DFT results

At the optB86b-vdW level, PdSe2 in Pa-3 (+0.75% equibiaxial strain in (001)) shows an energy relative to the unstrained cell of 0.520 meV/atom and a mean in-plane stress, positive in tension of 0.667 GPa. At the r2SCAN meta-GGA level, MgZn5S2Se4 in Cm (-0.5% uniaxial strain along [001]) shows a longest distance from Se to its first shell of neighbours of 2.558 Å and a mean transverse strain of 0.127 %. According to r2SCAN meta-GGA, SnGe3 in Imm2 has a volume of 25.8 Å³/atom. According to MACE-MPA-0 (machine-learned potential), Pb5GeSe6 in C2/m has a volume of 29.0 Å³/atom. According to HSE06 hybrid DFT, Rb2AuBr in R3m (fixed Rb2AuI cell) has a calculated smallest direct gap of 3.505 eV. According to r2SCAN meta-GGA, NiAg5 in Cmmm has a lowest optical phonon at the zone centre (negative if imaginary) of 93.35 cm⁻¹. At the SevenNet-0 (machine-learned potential) level, AlGa2PO7 in Cm shows a volume of 11.1 Å³/atom. According to optB86b-vdW, TiPdAl in P-62m has a density of states within about 0.2 eV of the Fermi level of 0.763 states/eV per atom. At the rMS-RPBEl level, Ti2CuB2 in P4/mbm shows a calculated band gap of 0.00 eV. According to r2SCAN+D3(BJ), Li2ReCl6 in R-3 has a volume of 21.3 Å³/atom. At the HSE06 hybrid DFT level, Sr3CaSe8 in P2 shows a shortest distance from Se to its first shell of neighbours of 2.409 Å and a longest distance from Se to its first shell of neighbours of 2.415 Å. According to rVV10, Bi3SbS3Te3 in Pm (remark: without LO-TO splitting) has a highest zone-center phonon frequency of 216 cm-1.